compound & system & functional & remark & result \\
\hline
amorphous In-Ga-Zn-O (In:Ga:Zn = 3:1:2) & O atom (bonded to 3 In and 1 Zn; 3.77 Å from the defect) at interstitial H (charge +1; as a hydroxyl; nearest metals Zn at 2.4 Å, Zn at 2.5 Å, Zn at 2.7 Å, Zn at 2.8 Å and Ga at 3.1 Å) & r²SCAN & not checked against measurements; a learned potential made the glass; without the cell's charged background, about 0.2 eV higher per unit of positive charge; with the core hole its sign may differ & O 1s XPS binding energy shift (initial-state approximation) referenced to the mean of all O sites in the defect-free film -0.19 eV; ΔE$_B$(O 1s, initial state) with respect to the same site in the defect-free cell -0.33 eV \\
amorphous In-Ga-Zn-O (In:Ga:Zn = 1:3:6) & O atom (bonded to 1 Ga and 2 Zn; 3.35 Å from the defect) at an O vacancy holding one H (charge +1; as H on metal; the missing O was bonded to 4 Zn; nearest metals Zn at 2.0 Å, Zn at 2.0 Å, Zn at 2.9 Å, Zn at 2.9 Å and Zn at 3.3 Å) & r²SCAN & not checked against measurements; a learned potential made the glass; without the cell's charged background, about 0.2 eV higher per unit of positive charge; with the core hole its sign may differ & O 1s XPS binding energy shift (initial-state approximation) referenced to the mean of all O sites in the defect-free film 0.16 eV; ΔE$_B$(O 1s, initial state) with respect to the same site in the defect-free cell 0.10 eV \\
a-Ga-Zn-O (cation ratio Ga:Zn = 1:1) & O atom (bonded to 2 Ga and 1 Zn; 3.03 Å from the defect) at an O vacancy (charge +2; the missing O was bonded to 3 Ga; nearest metals Ga at 1.8 Å, Ga at 2.2 Å, Ga at 2.5 Å, Zn at 2.9 Å and Zn at 3.8 Å) & r²SCAN & not checked against measurements; a learned potential made the glass; includes a lasting rearrangement of the glass; without the cell's charged background, about 0.2 eV higher per unit of positive charge; with the core hole its sign may differ & O 1s XPS binding energy shift (initial-state approximation) referenced to the mean of all O sites in the defect-free film -0.10 eV; ΔE$_B$(O 1s, initial state) with respect to the same site in the defect-free cell -0.18 eV \\
amorphous In-Ga oxide (In:Ga = 2:1) & O atom (bonded to 4 In; 3.46 Å from the defect) at an O vacancy with one H 4.1 Å away (charge -1; as H on metal; the missing O was bonded to 1 In and 2 Ga; the metals nearest to the vacant site are In at 1.6 Å, In at 1.6 Å, In at 2.9 Å, In at 3.2 Å and Ga at 3.5 Å) & r²SCAN & not checked against measurements; a learned potential made the glass; metals trap two of the electrons, and in HSE06 such forms are almost never as stable as charge +1; without the cell's charged background, about 0.2 eV higher per unit of positive charge; with the core hole its sign may differ & O 1s XPS binding energy shift (initial-state approximation) referenced to the mean of all O sites in the defect-free film -0.15 eV; ΔE$_B$(O 1s, initial state) with respect to the same site in the defect-free cell -0.16 eV \\
amorphous In-Ga-Zn-O (In:Ga:Zn = 3:2:1) & O atom (bonded to 1 In and 2 Ga; 2.76 Å from the defect) at interstitial H (charge +1; as a hydroxyl; nearest metals Ga at 2.5 Å, In at 2.6 Å, Ga at 2.6 Å, In at 2.7 Å and In at 2.8 Å) & r²SCAN & not checked against measurements; a learned potential made the glass; without the cell's charged background, about 0.2 eV higher per unit of positive charge; with the core hole its sign may differ & O 1s XPS binding energy shift (initial-state approximation) referenced to the mean of all O sites in the defect-free film -0.87 eV; ΔE$_B$(O 1s, initial state) with respect to the same site in the defect-free cell -0.28 eV \\
a-Ga-Zn-O (cation ratio Ga:Zn = 5:1) & O atom (bonded to 2 Ga and 2 Zn; 2.63 Å from the defect) at an O vacancy with one H 2.4 Å away (charge -1; as H on metal; the missing O was bonded to 2 Ga and 1 Zn; the metals nearest to the vacant site are Ga at 1.5 Å, Zn at 1.7 Å, Ga at 2.1 Å, Ga at 2.6 Å and Ga at 2.9 Å) & r²SCAN & not checked against measurements; a learned potential made the glass; metals trap two of the electrons; without the cell's charged background, about 0.2 eV higher per unit of positive charge; with the core hole its sign may differ & O 1s XPS binding energy shift (initial-state approximation) referenced to the mean of all O sites in the defect-free film -0.31 eV; ΔE$_B$(O 1s, initial state) with respect to the same site in the defect-free cell 0.29 eV \\
amorphous In-Ga-Zn-O (In:Ga:Zn = 1:1:2) & O vacancy holding two H (charge +2) & r²SCAN & not checked against measurements; a learned potential made the glass; without the cell's charged background, about 0.2 eV higher per unit of positive charge; with the core hole its sign may differ; some sites include a lasting rearrangement of the glass & average over 8 defect sites of the mean initial-state O 1s core-level binding-energy shift of non-hydroxyl O atoms within 4 Å of the defect, relative to the same atoms without the defect 0.19 eV; O 1s core-level shift ΔE$_B$ in the initial-state approximation, averaged over O within 4 Å of the defect excluding hydroxyl groups and referenced to those atoms without the defect (lowest value among 8 sites) 0.02 eV; initial-state O 1s core-level shift (CLS) in binding energy, averaged over non-OH O within a 4 Å radius of the defect versus the same atoms in the pristine host, highest among 8 defect sites 0.29 eV \\
Ga$_2$O$_3$ in the amorphous phase & O atom (bonded to 3 Ga; to 4 Ga without the defect; 2.85 Å from the defect) at an O vacancy holding two H (charge +2; as one H on metal and a hydroxyl; the missing O was bonded to 3 Ga; nearest metals Ga at 1.8 Å, Ga at 1.8 Å, Ga at 2.3 Å, Ga at 2.9 Å and Ga at 3.3 Å) & r²SCAN & not checked against measurements; a learned potential made the glass; without the cell's charged background, about 0.2 eV higher per unit of positive charge; with the core hole its sign may differ & O 1s XPS binding energy shift (initial-state approximation) referenced to the mean of all O sites in the defect-free film -0.04 eV; ΔE$_B$(O 1s, initial state) with respect to the same site in the defect-free cell 0.13 eV \\
amorphous In-Ga-Zn-O (In:Ga:Zn = 3:1:1) & O atom (bonded to 1 In, 1 Ga and 1 Zn; 2.92 Å from the defect) at an O vacancy with one H 3.9 Å away (charge +1; as H on metal; the missing O was bonded to 1 In and 3 Zn; the metals nearest to the vacant site are Zn at 2.0 Å, Zn at 2.1 Å, Zn at 2.4 Å, In at 2.5 Å and In at 3.0 Å) & r²SCAN & not checked against measurements; a learned potential made the glass; without the cell's charged background, about 0.2 eV higher per unit of positive charge; with the core hole its sign may differ & O 1s XPS binding energy shift (initial-state approximation) referenced to the mean of all O sites in the defect-free film -0.55 eV; ΔE$_B$(O 1s, initial state) with respect to the same site in the defect-free cell 0.24 eV \\
amorphous Ga-Zn oxide (Ga:Zn = 1:2) & O atom (bonded to 1 Ga and 3 Zn; 3.75 Å from the defect) at interstitial H (charge -1; as a hydroxyl; nearest metals Zn at 2.4 Å, Zn at 2.4 Å, Zn at 2.7 Å, Zn at 2.9 Å and Ga at 3.3 Å) & r²SCAN & not checked against measurements; a learned potential made the glass; metals trap two of the electrons, and in HSE06 such forms are almost never as stable as charge +1; includes a lasting rearrangement of the glass; without the cell's charged background, about 0.2 eV higher per unit of positive charge; with the core hole its sign may differ & O 1s XPS binding energy shift (initial-state approximation) referenced to the mean of all O sites in the defect-free film 0.09 eV; ΔE$_B$(O 1s, initial state) with respect to the same site in the defect-free cell -0.50 eV \\
amorphous In-Ga-Zn-O (In:Ga:Zn = 1:1:4) & O atom (bonded to 1 In, 1 Ga and 2 Zn; 2.84 Å from the defect) at interstitial H (charge +1; as a hydroxyl; nearest metals Zn at 2.4 Å, Zn at 2.4 Å, Zn at 2.4 Å, Zn at 2.6 Å and In at 2.7 Å) & r²SCAN & not checked against measurements; a learned potential made the glass; includes a lasting rearrangement of the glass; without the cell's charged background, about 0.2 eV higher per unit of positive charge; with the core hole its sign may differ & O 1s XPS binding energy shift (initial-state approximation) referenced to the mean of all O sites in the defect-free film 0.19 eV; ΔE$_B$(O 1s, initial state) with respect to the same site in the defect-free cell -0.12 eV \\
amorphous In-Ga-Zn-O (In:Ga:Zn = 5:1:3) & O atom (bonded to 2 In and 2 Zn; to 3 In and 2 Zn without the defect; 3.25 Å from the defect) at interstitial H (charge +1; as a hydroxyl; nearest metals Ga at 2.3 Å, In at 2.5 Å, Ga at 2.8 Å, In at 2.9 Å and Zn at 3.0 Å) & r²SCAN & not checked against measurements; a learned potential made the glass; includes a lasting rearrangement of the glass; without the cell's charged background, about 0.2 eV higher per unit of positive charge; with the core hole its sign may differ & O 1s XPS binding energy shift (initial-state approximation) referenced to the mean of all O sites in the defect-free film -0.02 eV; ΔE$_B$(O 1s, initial state) with respect to the same site in the defect-free cell -0.34 eV \\
a-In-Ga-O (cation ratio In:Ga = 3:1) & O atom (bonded to 3 In; 1.94 Å from the defect) at interstitial H (charge +1; as a hydroxyl; nearest metals Ga at 2.5 Å, In at 2.6 Å, In at 2.9 Å, In at 3.0 Å and In at 3.1 Å) & r²SCAN & not checked against measurements; a learned potential made the glass; without the cell's charged background, about 0.2 eV higher per unit of positive charge; with the core hole its sign may differ & O 1s XPS binding energy shift (initial-state approximation) referenced to the mean of all O sites in the defect-free film -0.14 eV; ΔE$_B$(O 1s, initial state) with respect to the same site in the defect-free cell 0.31 eV \\
amorphous In-Ga-Zn-O (In:Ga:Zn = 2:1:3) & O atom (bonded to 2 In and 1 Zn; 3.86 Å from the defect) at interstitial H (charge +1; as a hydroxyl; nearest metals Zn at 2.2 Å, Zn at 2.4 Å, Zn at 2.4 Å, Zn at 2.5 Å and Zn at 3.2 Å) & r²SCAN & not checked against measurements; a learned potential made the glass; includes a lasting rearrangement of the glass; without the cell's charged background, about 0.2 eV higher per unit of positive charge; with the core hole its sign may differ & O 1s XPS binding energy shift (initial-state approximation) referenced to the mean of all O sites in the defect-free film 0.06 eV; ΔE$_B$(O 1s, initial state) with respect to the same site in the defect-free cell 0.09 eV \\
amorphous In-Ga-Zn oxide (In:Ga:Zn = 2:1:1) & O atom (bonded to 2 In and 1 Ga; 3.41 Å from the defect) at an O vacancy with one H 2.3 Å away (charge -1; as H on metal; the missing O was bonded to 1 In and 2 Ga; the metals nearest to the vacant site are Ga at 1.7 Å, In at 1.7 Å, Ga at 2.2 Å, Zn at 3.2 Å and In at 3.2 Å) & r²SCAN & not checked against measurements; a learned potential made the glass; it may ionize in a larger cell; metals trap two of the electrons, and in HSE06 such forms are almost never as stable as charge +1; without the cell's charged background, about 0.2 eV higher per unit of positive charge; with the core hole its sign may differ & O 1s XPS binding energy shift (initial-state approximation) referenced to the mean of all O sites in the defect-free film -0.13 eV; ΔE$_B$(O 1s, initial state) with respect to the same site in the defect-free cell 0.05 eV \\
a-In-Zn-O (cation ratio In:Zn = 1:1) & O atom (bonded to 2 In and 2 Zn; 3.15 Å from the defect) at an O vacancy (charge +2; the missing O was bonded to 2 In and 2 Zn; nearest metals In at 2.4 Å, In at 2.7 Å, Zn at 2.7 Å, Zn at 2.7 Å and Zn at 2.7 Å) & r²SCAN & not checked against measurements; a learned potential made the glass; without the cell's charged background, about 0.2 eV higher per unit of positive charge; with the core hole its sign may differ & O 1s XPS binding energy shift (initial-state approximation) referenced to the mean of all O sites in the defect-free film -0.10 eV; ΔE$_B$(O 1s, initial state) with respect to the same site in the defect-free cell -0.01 eV \\
a-In-Ga-O (cation ratio In:Ga = 1:1) & O atom (neighbours Ga at 1.84 Å (which has 4 O), Ga at 2.08 Å (5 O), Ga at 2.18 Å (5 O), In at 2.23 Å (6 O)), quenched, defect-free, sample ID 8 & r²SCAN & not checked against measurements; a learned potential made the glass & O 1s XPS binding energy shift (initial-state approximation) referenced to the mean of all O sites in the defect-free film -0.18 eV \\
a-In-Ga-O (cation ratio In:Ga = 1:2) & O atom (bonded to 3 In and 1 Ga; 3.62 Å from the defect) at an O vacancy (charge +2; the missing O was bonded to 2 Ga; nearest metals Ga at 1.9 Å, Ga at 2.7 Å, Ga at 2.8 Å, In at 2.8 Å and Ga at 3.1 Å) & r²SCAN & not checked against measurements; a learned potential made the glass; without the cell's charged background, about 0.2 eV higher per unit of positive charge; with the core hole its sign may differ & O 1s XPS binding energy shift (initial-state approximation) referenced to the mean of all O sites in the defect-free film -0.39 eV; ΔE$_B$(O 1s, initial state) with respect to the same site in the defect-free cell -0.01 eV \\
amorphous In-Ga-Zn oxide (In:Ga:Zn = 2:1:2) & O atom (bonded to 3 In and 1 Zn; 3.00 Å from the defect) at an O vacancy with one H 2.2 Å away (charge -1; as H on metal; the missing O was bonded to 1 In and 3 Zn; the metals nearest to the vacant site are Zn at 1.5 Å, In at 1.9 Å, Zn at 2.4 Å, Zn at 2.5 Å and Zn at 3.7 Å) & r²SCAN & not checked against measurements; a learned potential made the glass; metals trap two of the electrons, and in HSE06 such forms are almost never as stable as charge +1; without the cell's charged background, about 0.2 eV higher per unit of positive charge; with the core hole its sign may differ & O 1s XPS binding energy shift (initial-state approximation) referenced to the mean of all O sites in the defect-free film 0.08 eV; ΔE$_B$(O 1s, initial state) with respect to the same site in the defect-free cell -0.07 eV \\
a-In-Ga-O (cation ratio In:Ga = 1:5) & O atom (bonded to 1 In and 2 Ga; 3.81 Å from the defect) at interstitial H (charge -1; as H on metal; nearest metals Ga at 1.5 Å, Ga at 2.2 Å, Ga at 2.6 Å, Ga at 3.2 Å and Ga at 3.3 Å) & r²SCAN & not checked against measurements; a learned potential made the glass; usually not the lowest form at this charge; without the cell's charged background, about 0.2 eV higher per unit of positive charge; with the core hole its sign may differ & O 1s XPS binding energy shift (initial-state approximation) referenced to the mean of all O sites in the defect-free film 0.14 eV; ΔE$_B$(O 1s, initial state) with respect to the same site in the defect-free cell 0.03 eV \\
non-crystalline InGaZnO$_4$ formed by cooling at 270 kelvin per picosecond & O atom (bonded to 2 In and 1 Zn; to 2 In and 1 Ga without the defect; 2.59 Å from the defect) at an O vacancy with one H 4.0 Å away (charge -1; as H on metal; the missing O was bonded to 2 In and 1 Ga; the metals nearest to the vacant site are Zn at 1.7 Å, In at 2.0 Å, In at 2.5 Å, Zn at 3.0 Å and Ga at 3.5 Å) & r²SCAN & not checked against measurements; a learned potential made the glass; it may ionize in a larger cell; metals trap two of the electrons, and in HSE06 such forms are almost never as stable as charge +1; without the cell's charged background, about 0.2 eV higher per unit of positive charge; with the core hole its sign may differ & O 1s XPS binding energy shift (initial-state approximation) referenced to the mean of all O sites in the defect-free film -0.49 eV; ΔE$_B$(O 1s, initial state) with respect to the same site in the defect-free cell -0.70 eV \\
amorphous Ga-Zn oxide (Ga:Zn = 1:5) & O atom (bonded to 4 Zn; 3.27 Å from the defect) at interstitial H (charge +1; as a hydroxyl; nearest metals Zn at 2.5 Å, Ga at 2.5 Å, Zn at 2.5 Å, Zn at 2.6 Å and Zn at 2.7 Å) & r²SCAN & not checked against measurements; a learned potential made the glass; without the cell's charged background, about 0.2 eV higher per unit of positive charge; with the core hole its sign may differ & O 1s XPS binding energy shift (initial-state approximation) referenced to the mean of all O sites in the defect-free film 0.27 eV; ΔE$_B$(O 1s, initial state) with respect to the same site in the defect-free cell 0.08 eV \\
a-In-Zn-O (cation ratio In:Zn = 2:1) & O atom (bonded to 2 In and 1 Zn; to 3 In and 1 Zn without the defect; 1.58 Å from the defect) at interstitial H (charge +1; as a hydroxyl; nearest metals In at 2.5 Å, In at 2.6 Å, Zn at 2.7 Å, In at 2.8 Å and Zn at 2.9 Å) & r²SCAN & not checked against measurements; a learned potential made the glass; without the cell's charged background, about 0.2 eV higher per unit of positive charge; with the core hole its sign may differ & O 1s XPS binding energy shift (initial-state approximation) referenced to the mean of all O sites in the defect-free film -0.16 eV; ΔE$_B$(O 1s, initial state) with respect to the same site in the defect-free cell -0.13 eV \\
amorphous In-Ga-Zn-O (In:Ga:Zn = 2:3:1) & O atom (bonded to 3 Ga; 2.84 Å from the defect) at interstitial H (charge -1; as H on metal; nearest metals Ga at 1.7 Å, In at 2.2 Å, Ga at 2.8 Å, Zn at 2.9 Å and In at 3.0 Å) & r²SCAN & not checked against measurements; a learned potential made the glass; usually not the lowest form at this charge; includes a lasting rearrangement of the glass; without the cell's charged background, about 0.2 eV higher per unit of positive charge; with the core hole its sign may differ & O 1s XPS binding energy shift (initial-state approximation) referenced to the mean of all O sites in the defect-free film 0.28 eV; ΔE$_B$(O 1s, initial state) with respect to the same site in the defect-free cell 0.05 eV \\
amorphous In-Zn oxide (In:Zn = 1:3) & O atom (bonded to 2 In and 1 Zn; to 3 In and 1 Zn without the defect; 1.34 Å from the defect) at interstitial H (charge +1; as a hydroxyl; nearest metals Zn at 2.4 Å, Zn at 2.5 Å, In at 2.6 Å, In at 2.7 Å and In at 2.7 Å) & r²SCAN & not checked against measurements; a learned potential made the glass; without the cell's charged background, about 0.2 eV higher per unit of positive charge; with the core hole its sign may differ & O 1s XPS binding energy shift (initial-state approximation) referenced to the mean of all O sites in the defect-free film 0.04 eV; ΔE$_B$(O 1s, initial state) with respect to the same site in the defect-free cell 0.00 eV \\
a-In-Zn-O (cation ratio In:Zn = 1:5) & O atom (bonded to 4 Zn; 1.57 Å from the defect) at interstitial H (charge +1; as a hydroxyl; nearest metals Zn at 2.2 Å, Zn at 2.3 Å, Zn at 2.4 Å, Zn at 2.5 Å and Zn at 2.6 Å) & r²SCAN & not checked against measurements; a learned potential made the glass; without the cell's charged background, about 0.2 eV higher per unit of positive charge; with the core hole its sign may differ & O 1s XPS binding energy shift (initial-state approximation) referenced to the mean of all O sites in the defect-free film 0.17 eV; ΔE$_B$(O 1s, initial state) with respect to the same site in the defect-free cell 0.34 eV \\
amorphous In-Ga-Zn oxide (In:Ga:Zn = 4:1:1) & O atom (bonded to 1 In, 1 Ga and 1 Zn; to 2 In and 1 Ga without the defect; 2.21 Å from the defect) at an O vacancy holding one H (charge +1; as H on metal; the missing O was bonded to 2 In, 1 Ga and 1 Zn; nearest metals Ga at 1.6 Å, Zn at 2.1 Å, In at 2.4 Å, In at 2.5 Å and Ga at 3.2 Å) & r²SCAN & not checked against measurements; a learned potential made the glass; without the cell's charged background, about 0.2 eV higher per unit of positive charge; with the core hole its sign may differ & O 1s XPS binding energy shift (initial-state approximation) referenced to the mean of all O sites in the defect-free film 0.00 eV; ΔE$_B$(O 1s, initial state) with respect to the same site in the defect-free cell -0.07 eV \\
amorphous Ga-Zn oxide (Ga:Zn = 2:1) & O atom (bonded to 3 Ga; 2.37 Å from the defect) at interstitial H (charge -1; as H on metal; nearest metals Ga at 1.5 Å, Ga at 2.5 Å, Ga at 2.8 Å, Ga at 3.0 Å and Ga at 3.1 Å) & r²SCAN & not checked against measurements; a learned potential made the glass; usually not the lowest form at this charge; without the cell's charged background, about 0.2 eV higher per unit of positive charge; with the core hole its sign may differ & O 1s XPS binding energy shift (initial-state approximation) referenced to the mean of all O sites in the defect-free film 0.49 eV; ΔE$_B$(O 1s, initial state) with respect to the same site in the defect-free cell -0.02 eV \\
a-In-Zn-O (cation ratio In:Zn = 1:2) & O atom (bonded to 2 In and 2 Zn; 3.96 Å from the defect) at an O vacancy (charge 0; the missing O was bonded to 2 In and 1 Zn; nearest metals Zn at 1.6 Å, In at 1.7 Å, In at 1.8 Å, In at 3.3 Å and Zn at 3.6 Å) & r²SCAN & not checked against measurements; a learned potential made the glass; with the core hole its sign may differ & O 1s XPS binding energy shift (initial-state approximation) referenced to the mean of all O sites in the defect-free film 0.16 eV; ΔE$_B$(O 1s, initial state) with respect to the same site in the defect-free cell 0.06 eV \\
amorphous In-Ga-Zn-O (In:Ga:Zn = 1:2:1) & O atom (bonded to 2 In, 1 Ga and 1 Zn; to 1 In, 1 Ga and 1 Zn without the defect; 2.58 Å from the defect) at an O vacancy with two H 2.2 and 4.7 Å away (charge +2; as one H on metal and a hydroxyl; the missing O was bonded to 2 In, 1 Ga and 1 Zn; the metals nearest to the vacant site are Zn at 2.0 Å, Ga at 2.1 Å, In at 2.5 Å, In at 2.9 Å and Ga at 3.2 Å) & r²SCAN & not checked against measurements; a learned potential made the glass; without the cell's charged background, about 0.2 eV higher per unit of positive charge; with the core hole its sign may differ & O 1s XPS binding energy shift (initial-state approximation) referenced to the mean of all O sites in the defect-free film 0.24 eV; ΔE$_B$(O 1s, initial state) with respect to the same site in the defect-free cell 0.73 eV \\
amorphous In-Zn oxide (In:Zn = 5:1) & O atom (bonded to 3 In; to 4 In without the defect; 3.52 Å from the defect) at an O vacancy (charge +2; the missing O was bonded to 3 In; nearest metals In at 1.9 Å, In at 2.1 Å, In at 3.0 Å, In at 3.6 Å and In at 3.7 Å) & r²SCAN & not checked against measurements; a learned potential made the glass; includes a lasting rearrangement of the glass; without the cell's charged background, about 0.2 eV higher per unit of positive charge; with the core hole its sign may differ & O 1s XPS binding energy shift (initial-state approximation) referenced to the mean of all O sites in the defect-free film -0.34 eV; ΔE$_B$(O 1s, initial state) with respect to the same site in the defect-free cell -0.07 eV \\
amorphous In-Ga-Zn oxide (In:Ga:Zn = 10:1:1) & O atom (bonded to 4 In; 3.42 Å from the defect) at interstitial H (charge -1; as H on metal; nearest metals In at 1.9 Å, In at 2.0 Å, Zn at 2.5 Å, In at 3.0 Å and In at 3.6 Å) & r²SCAN & not checked against measurements; a learned potential made the glass; usually not the lowest form at this charge; without the cell's charged background, about 0.2 eV higher per unit of positive charge; with the core hole its sign may differ & O 1s XPS binding energy shift (initial-state approximation) referenced to the mean of all O sites in the defect-free film 0.18 eV; ΔE$_B$(O 1s, initial state) with respect to the same site in the defect-free cell -0.08 eV \\